Task: estimate the r²SCAN result for an O atom (bonded to 4 In; 3.48 Å from the defect) at an O vacancy (charge 0; the missing O was bonded to 4 In; nearest metals In at 1.8 Å, In at 2.0 Å, In at 2.8 Å, In at 2.8 Å and In at 3.7 Å) in amorphous In-Zn-O with In:Zn = 5:1 (remark: not checked against measurements; a learned potential made the glass; the structure isn't a minimum in HSE06; it may ionize in a larger cell; includes a lasting rearrangement of the glass; with the core hole its sign may differ).
Answer: initial-state contribution to the O 1s binding energy shift from the average over O atoms in the defect-free film -0.59 eV and initial-state O 1s core-level binding energy shift relative to the same atom in the defect-free structure -0.46 eV